Calculated properties

When Sc2InSe4 [Cmcm, No. 63] is calculated with r²SCAN, the r2SCAN λ⟨ω²⟩ with spin-orbit correction where applied is 63 meV², the logarithmic average phonon frequency ω_log in r2SCAN, including any spin-orbit correction is 8.6 meV and the μ₀H_c(0 K) is 0 mT.